First-principles data

At the r²SCAN+rVV10 level, the reaction O-H* + O-SiH(NMe2)2* → (O)2SiH(NMe2)* + HNMe2 (later ligand exchange; following O-H* + SiH(NMe2)3 → O-SiH(NMe2)2* + HNMe2; the grafted Si is bonded to one O of the surface) on amorphous InGaZnO4 surface with an OH density of 6.9 nm⁻² (1.16 nm² cell) (remark: not checked against measurements; may be largely strain; one patch of a glass that a learned potential made) shows a ΔE to the non-interacting products (reaction energy) of 1.22 eV, a reaction energy to the adsorbed products, before desorption of 0.58 eV and a desorption energy E_des (gaseous product) of 0.64 eV.

According to r²SCAN on r²SCAN+rVV10 geometries, a slab model of the orthorhombic Pca21 HfO2 (101) surface (free-standing, 6 cation layers) (polar axis c, with 3 H2O taken up on each face and 1 × (H⁺ taken off on the positive face and H⁺ added on the negative face) per 36 Å² cell) (remark: not checked against measurements) has a surface energy σ (mean of both faces, relative to the crystal and free H2O at 0 K) of -0.15 J/m2, an energy with respect to the bulk monoclinic (P21/c) phase and isolated H2O at 0 K of 6.1 meV per cation, a bulk energy difference ΔE, parent phase minus monoclinic (P21/c) phase of 61.7 meV per cation and a ΔE per cell for H2O uptake by the bare film (ΔE < 0 is favorable) of -10.132 eV.

According to r²SCAN ΔSCF on r²SCAN+rVV10 geometries, a surface Al atom (bonded to 6 Ru and 3 Al, and to S of the adsorbate; level with the adsorbate-free surface's top heavy atom) beside reacted COS (split into CO (on Ru) and S (on Al and Ru)) on clean RuAl(110) (coverage 1.00 per nm²) (remark: its lab check passed, but had no case like this; other products may be lower) has an Al 2p3/2 binding energy shift relative to the substrate peak of 0.70 eV, an initial-state component of the Al 2p3/2 binding energy shift with respect to the substrate line of 0.79 eV and a final-state contribution to the Al 2p3/2 core-level shift relative to the substrate peak of -0.09 eV.

At the r²SCAN-D4//ωB97X-D3(BJ) level, gas-phase HNiPr2 fragmentation yielding CH3CHNHCH(CH3)2 and CH3 (parent molecule: diisopropylamine) (remark: not checked against measurements) shows a ΔE_diss(0 K) of 3.01 eV.

According to r²SCAN ΔSCF on r²SCAN+rVV10 geometries, a C atom (in C2H5; bonded to 2 H and C, and to 3 Mo of the surface; one of 2 alike) of the adsorbed product of the step ZnEt* → Zn* + Et* (earlier: ZnEt2 dissociates at its bond to Et) on pristine Mo(110) (coverage 0.89 per nm²) (remark: its lab check passed, but had no case like this; the product may have lower forms) has a BE(C 1s) relative to the Fermi edge with single-line experimental calibration of 284.62 eV.

At the CCSD(T)//PBE0-D3(BJ) level, the gas-phase reaction [Rh(CO)4]2 → 2 Rh(CO)4 (remark: not checked against measurements; the dimer is a loose pair) shows a ΔH_298K of dissociation of 182.0 kJ/mol.

According to LAK on r²SCAN geometries, a Zn atom (bonded to 4 O; 2.57 Å from the defect) at interstitial H (charge -1; as H on metal; nearest metals Zn at 1.6 Å, Zn at 1.6 Å, Zn at 2.6 Å, Zn at 2.8 Å and Zn at 3.5 Å) in amorphous Ga-Zn oxide (Ga:Zn = 1:2) (remark: such values missed their lab check; a learned potential made the glass; usually not the lowest form at this charge; includes a lasting rearrangement of the glass) has a ⁶⁷Zn quadrupole coupling constant (C_Q) of 23.4 MHz.

At the r²SCAN-D4//ωB97X-D3(BJ) level, dissociative electron ionisation of an isolated W(CO)2(N2) molecule into W(CO)2⁺, neutral N2 and 2 outgoing electrons (remark: not checked against measurements; a ground state's spin is unsure) shows a minimum energy thermochemically required for the reaction at 0 K of 9.14 eV.

At the ωB97M-V/SMD//B3LYP-D4 with 12 explicit outer waters plus a DLPNO-CCSD(T) correction found without them level, the dissociation step [Pd(NO3)(H2O)3]⁺ = [Pd(NO3)(OH)(H2O)2] + H⁺ (aqueous) (ligand, in any protonation state: nitrate) (remark: the same calculation in ωB97M-V/SMD missed its lab check; the method's mean absolute error on like measurements is 1.9 log units) shows an ionisation constant pKa at 25 °C of 4.6.

According to LDA, a perovskite SrTiO3/LaScO3 (111) superlattice (2 and 2 cation planes in turn, stress-free, space group P1, pseudocubic axes a ≤ b ≤ c) (remark: not checked against measurements; the cell is polar, so this may be a frozen ferroelectric's response; omits the quantum motion that keeps real SrTiO3 non-polar) has an ionic dipole moment per unit volume from formal charges of 4.7 μC cm⁻².

At the r2SCAN level, an O atom (bonded to 4 In; 3.98 Å from the defect) at an O vacancy holding one H (charge -1; as H on metal; the missing O was bonded to 3 In and 1 Ga; nearest metals Ga at 1.3 Å, In at 1.7 Å, In at 2.6 Å, In at 2.6 Å and In at 3.7 Å) in indium gallium oxide (amorphous, 3 In per 1 Ga) (remark: such values missed their lab check; a learned potential made the glass; metals trap two of the electrons, and in HSE06 such forms are almost never as stable as charge +1) shows a ¹⁷O quadrupole coupling constant (C_Q) of 1.63 MHz and an electric-field-gradient (EFG) asymmetry η of 0.89.

According to ωB97M-V//ωB97X-D3(BJ), the gas-phase dissociative ionization e⁻ + Ru(PF3)3 → Ru(PF3)2⁺ + PF3 + 2 e⁻ (remark: not checked against measurements; a ground state's spin is unsure) has a minimum energy thermochemically required for the reaction at 0 K of 8.67 eV.

According to scalar-relativistic MP2, the isolated neutral Na–Tc diatomic system (lowest electronic state found, head-on collision, by centre-of-mass energy) (remark: not checked against measurements; less sure, as one determinant describes the pair poorly) has a minimum approach distance at an energy of 1 eV of 2.122 angstrom, a minimum approach distance at an energy of 3 eV of 1.867 angstrom and a minimum approach distance at an energy of 300 eV of 0.702 angstrom.

At the CCSD(T)//ωB97X-D3(BJ) level, the gas-phase dissociation Zn(iPr) → Zn + iPr (remark: not checked against measurements) shows a ΔE_diss(0 K) of 0.42 eV.

At the rev-vdW-DF2 level, Bi adatom on a freestanding 2H-WS2 monolayer (remark: such values missed their lab check) shows a (1+/0) thermodynamic transition level above the valence band edge of 0.42 eV, a (1+/0) thermodynamic transition level below the conduction band edge of 1.44 eV and a charge-state transition energy E(+1/0) on the absolute vacuum scale of -5.51 eV.

According to transition-state theory on PBE0-D3(BJ), the gas-phase reaction Rh(hfac)(cod) + H2 → RhH(cod) + Hhfac (cod: 1,5-cyclooctadiene, hfac: hexafluoroacetylacetonato) (remark: not checked against measurements; the saddle lies below the separated products; oxidative addition wasn't searched) has a base-10 logarithm of the per-molecule reaction rate in s⁻¹ at 200 °C and p(co-reactant) = 100 Pa of -9.9, a base-10 logarithm of the per-molecule reaction rate in s⁻¹ at 300 °C and p(co-reactant) = 100 Pa of -6.2 and a base-10 logarithm of the per-molecule reaction rate in s⁻¹ at 400 °C and p(co-reactant) = 100 Pa of -3.6.

According to rev-vdW-DF2, Hf in place of one Rh atom in the top plane of the Rh(111) surface (remark: this method missed its lab check on pure metals) has an E_f(Hf_Rh) with respect to solid Hf and Rh of -2.63 eV and a seg. energy (ref. like site at depth 4.3 Å, negative favors this site) of -0.21 eV.

According to RPBE//rev-vdW-DF2, the decomposition of adsorbed SiO to O and Si adatoms over aluminum-terminated gamma-TiAl(110) (remark: not checked against measurements) has a reaction energy with each species adsorbed separately of -0.58 eV.

According to PBEsol, the band of the rock of CH3 bonded to Si (mixed with the bend of OH bonded to two Al; the 2nd highest in wavenumber of 3 such; 2 modes per cell) at the reacting site after the step O-H* + SiMe3Cl → O-SiMe3* + HCl on hydroxylated α-Al2O3(0001) surface with 15.3 bridging OH groups per nm² (1.4 nm² cell) (remark: such values missed their lab check in r2SCAN+rVV10; the product may have lower forms) has an intensity-weighted centroid of the harmonic frequencies of 737 cm-1.

According to rev-vdW-DF2, the band of the antisymmetric Al-N stretch of NH bonded to three Al (mixed with the skeletal bend at NH bonded to three Al; skeletal bend at Al bonded to four N; 9 modes per cell) on AlN(10-10) slab with a single H adsorbed on every top-layer N and a single NH2 on every top-layer Al (0.9 nm² cell) has an intensity-weighted centroid of the harmonic frequencies of 645 cm-1.

At the optB88-vdW//r²SCAN+rVV10 level, the reaction SiMe2(NMe2)2 → C6H17N2Si* + H* (by C-H scission; SiMe2(NMe2)2 = bis(dimethylamino)dimethylsilane) on bare Co(0001) surface (0.84 nm² cell) (remark: r2SCAN+rVV10 missed its lab check on barriers; crowded by its periodic images) shows an activation energy from the adsorbed state of 0.70 eV and an apparent barrier (transition state vs. separated reactants) of -0.53 eV.

According to TASK on r²SCAN geometries, heavily arsenic-doped 3C-SiC (F-43m, doping concentration 1.5×10²¹ cm⁻³, 3.12% Si-site substitution) (periodic array of neutral dopants, at the undoped r2SCAN lattice, no spin-orbit coupling) (remark: not checked against measurements) has a Fermi energy measured from the bottom of the conduction band of 0.678 eV.

According to PBEsol, the Σ83 (119)[1-10] symmetric tilt grain boundary in rock-salt TaC (remark: not checked against measurements) has a work of separation (W_sep) of 2.40 J/m2.

At the LDA level, polar orthorhombic (Pca21) ZrO2 with Lu on 6.25% of the cation sites and Nb on 6.25% of the cation sites (stress-free, one quasi-random Zr28Lu2Nb2O64 cell, lowest unconstrained path found for polarization reversal in 32 formula units) (remark: not checked against measurements; its saddle is one of uniform reversal) shows a polarization switching barrier of 31.6 meV per formula unit.